DFT results

At the r2SCAN meta-GGA level, silicon (space group Fd-3m) substitutionally doped with boron to 9.2×10²⁰ atoms/cm³ (1.85 atomic percent) (without spin-orbit coupling, periodic arrangement of neutral dopant atoms, undoped bulk r2SCAN cell dimensions) (remark: the same calculation in HSE06 missed its lab check) shows an optical effective mass of the undoped host at the same hole concentration in the rigid-band approximation of 0.372 m₀ and a bare plasma frequency ωp of the pristine host under rigid-band p-type doping to the same carrier density of 1.85 eV.